HSEsol run on Pd4ZnCuAl2 intermetallic in Cmmm finished: density of states within about 0.2 eV of the Fermi energy = 0.249 states/eV per atom
r2SCAN run on NbRuCo2 in P4/mmm, +1.5% shear strain between [001] and [110] finished: average nearest-neighbor distance = 2.604 Å, shortest Ru–X distance (X in the first shell) = 2.604 Å, first-shell Ru bond distance (max.) = 2.632 Å